DFT results

Sr$_3$SnTe$_4$ (0001) in #166, alternative termination
functional: r2SCAN
remark: may be polar
surface energy: 1.18 J/m^2

Ni$_3$OsAs$_4$Se$_4$ (001) in #1, treated as non-magnetic
functional: r2SCAN
surface energy: 0.72 J/m^2

Bi$_3$Ga$_5$O$_{12}$ (100) in #230
functional: r2SCAN
surface energy: 1.02 J/m^2

Mn$_4$GeP (201) in #62
functional: r2SCAN
surface energy: 1.52 J/m^2

Ta$_5$CN$_4$ (10$\bar{1}$4) in #166
functional: r2SCAN
surface energy: 2.89 J/m^2

Hf2ZrN4 in I-42d, (213) surface
functional: r2SCAN
surface energy: 2.07 J/m^2

NaCaSbO$_4$ (021) in #60
functional: r2SCAN
surface energy: 0.98 J/m^2

CsSm$_2$CuSe$_4$ (130) in #63
functional: r2SCAN+rVV10
surface energy: 0.50 J/m^2

Ba$_2$SiH$_4$ (101) in #44
functional: r2SCAN+rVV10
remark: may be polar
surface energy: 0.54 J/m^2

TlGe$_{52}$Bi (0001) in #160
functional: r2SCAN
surface energy: 1.05 J/m^2

Zr$_3$Pd$_4$P$_3$ (201) in #62
functional: r2SCAN
surface energy: 1.66 J/m^2

Mg3ZnS4 in Pmn21, (210) surface
functional: r2SCAN
surface energy: 0.59 J/m^2